Calculated properties

At the r²SCAN level, NbInO₃ (R3m, No. 160) shows an optical dielectric constant calculated with r2SCAN of 7.45.